- oxygen on +2.2%-strained Hf_ML/Zr(0001): r²SCAN (our DFT code) O adsorption energy at 1/4 ML -6.58 eV, change in work function at 1/4 ML -0.20 eV
- atomic oxygen on the Fe(110) surface: BEEF-vdW (Quantum ESPRESSO) O adsorption energy at 1/4 ML -3.26 eV, O adsorption energy from 1/4 to 1/2 ML -2.30 eV, O adsorption energy from 1/2 to 1 ML -1.41 eV, change in work function at 1/4 ML 0.58 eV, upright O vibration at 1/4 ML 448 cm⁻¹
- O adsorbed on the Ta/W/Ta(110) sandwich structure: BEEF-vdW (Quantum ESPRESSO, free layers: 2, layers: 4, spin orbit: False) O adsorption energy at 1/4 ML -4.92 eV, change in work function at 1/4 ML -0.03 eV
- oxygen on a monolayer of Pd on Rh(111): PET-MAD (a learned potential) O adsorption energy at 1/4 ML -1.85 eV, O adsorption energy from 1/4 to 1/2 ML -1.13 eV, O adsorption energy from 1/2 to 1 ML 0.302 eV, upright O vibration at 1/4 ML 478 cm⁻¹
- O/Rh(111) (ε = +2%): the mean of r²SCAN and BEEF-vdW O adsorption energy at 1/4 ML -2.00 eV, O adsorption energy from 1/4 to 1/2 ML -1.64 eV, O adsorption energy from 1/2 to 1 ML -0.984 eV, change in work function at 1/4 ML 0.49 eV, upright O vibration at 1/4 ML 429 cm⁻¹, energy of swapping the top two layers under oxygen 0.00 eV/atom
- O/Sc(0001) (ε = -4%): the mean of r²SCAN and BEEF-vdW O adsorption energy at 1/4 ML -6.26 eV, O adsorption energy from 1/4 to 1/2 ML -6.29 eV, O adsorption energy from 1/2 to 1 ML -6.33 eV, change in work function at 1/4 ML 0.02 eV, upright O vibration at 1/4 ML 343 cm⁻¹, energy of swapping the top two layers under oxygen 0.00 eV/atom
- oxygen on a monolayer of Pt on Ag on Au(111): PET-MAD (a learned potential) O adsorption energy at 1/4 ML -2.77 eV, O adsorption energy from 1/4 to 1/2 ML -1.76 eV, O adsorption energy from 1/2 to 1 ML -0.307 eV, upright O vibration at 1/4 ML 346 cm⁻¹
- O/Ni(111) (ε = +2%): r²SCAN (VASP) O adsorption energy at 1/4 ML -2.51 eV, change in work function at 1/4 ML 0.91 eV, upright O vibration at 1/4 ML 492 cm⁻¹